Calculated properties

crystal  symmetry  system  theory  effective mass of electrons [m₀]
Ag4In4(TeO4)(SeO4)7  Cm  carriers: electrons  HSE06 with spin-orbit coupling where it matters, over all directions  0.44